DFT results

Q: What does DFT-HSE06 give for the neutral selenium self-interstitial (Se_i) in Cd5ZnSeTe5 (space group Cm) (supercell of 36 atoms)?
A: The calculated widest gap near the Fermi level is 1.623 eV and the calculated gap between filled and empty levels is 1.623 eV.

Task: estimate the DSH result for Rb3CoH6 (space group Fm-3m).
Answer: calculated widest gap near the Fermi level 6.847 eV and calculated gap between filled and empty levels 6.847 eV

Task: estimate the DFT-r2SCAN result for a neutral gallium antisite on the arsenic site (Ga_As) (site 3 of 3) in Ga6PAs5 (space group P-4m2) (supercell of 24 atoms) (remark: doubtful).
Answer: calculated widest gap near the Fermi level 0.653 eV

Task: estimate the r²SCAN0 result for substitutional manganese on the antimony site (Mn_Sb) in rhombohedral Sb2Te3 (space group R-3m) (1 out of 14) (remark: doubtful).
Answer: calculated widest gap near the Fermi level 0.625 eV and calculated gap between filled and empty levels 0.625 eV
Experiment gives undoped Sb2Te3 (R-3m) a band gap of 0.3 eV (300 K).